Calculated properties

O9 P2 Ti2 [C2/m, no. 12], at 300 K
functional: r2SCAN meta-GGA
phonon frequency at 50% of cumulative κ_lat (grain size 100 nm): 99 cm^-1
phonon frequency at 90% of cumulative κ_lat (grain size 100 nm): 301 cm^-1

Y6MnSi2S14 [P3], at 300 K
functional: r2SCAN meta-GGA
phonon frequency at 50% of cumulative κ_lat (grain size 100 nm): 51 cm^-1
phonon frequency at 90% of cumulative κ_lat (grain size 100 nm): 119 cm^-1

Ga2 Ge1 Mg1 N4 [I4̄2m, no. 121], at 600 K
functional: r2SCAN meta-GGA
phonon frequency at 50% of cumulative κ_lat (grain size 100 nm): 126 cm^-1
phonon frequency at 90% of cumulative κ_lat (grain size 100 nm): 236 cm^-1

Nb1 S4 [C2/c, no. 15], at 600 K
functional: r2SCAN+rVV10
phonon frequency at 50% of cumulative κ_lat (grain size 100 nm): 65 cm^-1
phonon frequency at 90% of cumulative κ_lat (grain size 100 nm): 134 cm^-1

La2 O5 Se2 Ti2 [C2/m, no. 12], at 300 K
functional: r2SCAN meta-GGA
phonon frequency at 50% of cumulative κ_lat (grain size 100 nm): 78 cm^-1
phonon frequency at 90% of cumulative κ_lat (grain size 100 nm): 286 cm^-1

wurtz-kesterite Li₂ZnGeSe₄, at 300 K
functional: r2SCAN meta-GGA
phonon frequency at 50% of cumulative κ_lat (grain size 100 nm): 41 cm^-1
phonon frequency at 90% of cumulative κ_lat (grain size 100 nm): 85 cm^-1

Ba2 Ca1 Cr2 O6 [I4/mmm, no. 139], at 300 K
functional: r2SCAN+U
phonon frequency at 50% of cumulative κ_lat (grain size 100 nm): 86 cm^-1
phonon frequency at 90% of cumulative κ_lat (grain size 100 nm): 316 cm^-1

Ca2 O6 Rh1 Sb1 [P2₁/c, no. 14], at 600 K
functional: r2SCAN meta-GGA
phonon frequency at 50% of cumulative κ_lat (grain size 100 nm): 86 cm^-1
phonon frequency at 90% of cumulative κ_lat (grain size 100 nm): 344 cm^-1

VBr3 [P-1], at 300 K
functional: r2SCAN+U+rVV10
phonon frequency at 50% of cumulative κ_lat (grain size 100 nm): 44 cm^-1
phonon frequency at 90% of cumulative κ_lat (grain size 100 nm): 108 cm^-1

BaCa2SbP [P4mm], at 600 K
functional: r2SCAN+rVV10
phonon frequency at 50% of cumulative κ_lat (grain size 100 nm): 55 cm^-1
phonon frequency at 90% of cumulative κ_lat (grain size 100 nm): 260 cm^-1

Gd2GeI2 [P-3m1], at 300 K
functional: r2SCAN+rVV10
phonon frequency at 50% of cumulative κ_lat (grain size 100 nm): 53 cm^-1
phonon frequency at 90% of cumulative κ_lat (grain size 100 nm): 116 cm^-1

Co1 La1 Na1 O6 W1 [P2₁, no. 4], at 300 K
functional: r2SCAN+U
phonon frequency at 50% of cumulative κ_lat (grain size 100 nm): 58 cm^-1
phonon frequency at 90% of cumulative κ_lat (grain size 100 nm): 261 cm^-1